Compound	System	Theory	Remark	Result
α-cristobalite SiO₂(101) terminated by 4.9 non-geminal single silanol groups per nm²	reaction O-WCl4* + AlMe3 → O-WMeCl3* + AlMe2Cl (ligand swap with a co-reactant; following O-H* + WCl5 → O-WCl4* + HCl; the grafted W is bonded to one O and one OH of the surface), 1.63 nm² surface cell	HSE06-D3(BJ)//r²SCAN+rVV10	not checked against measurements	activation energy with respect to the adsorbed reactant -0.01 eV; transition-state energy relative to the separated reactants -1.21 eV; reverse barrier height with respect to the products in their adsorbed state 0.88 eV; overall energy barrier including desorption (largest rise from any state to a later one) 1.30 eV
H-passivated Si(100)-2×1 with each dimer atom bonded to one H	reaction Si-H* + HfCp2Cl2 → Si-Hf(C5H5)Cl2* + CpH (HfCp2Cl2 = dichlorobis(cyclopentadienyl)hafnium), 1.18 nm² supercell	rev-vdW-DF2//r²SCAN+rVV10	r2SCAN+rVV10 missed its lab check on barriers	energy barrier with respect to the adsorbed state 2.00 eV; transition-state energy relative to the separated reactants 1.47 eV